DFT results

At the PBEsol level, ilmenite TiFeO3 (R-3) shows a density of states N(E) averaged over approximately E_F ± 0.2 eV of 0.406 states/eV per atom, a spin polarization P close to the Fermi level of -100 % and a largest on-site spin moment of 3.542 μ_B. When it is measured, the ordered moment is 4 μB (for Fe, approximate, neutron diffraction).